- CaHF in F-43m: r2SCAN0 (remark: doubtful: it includes the strain energy of another functional's geometry) E_mix (ref. CaF₂ and CaH₂, both Fm-3m) 12.45 meV/atom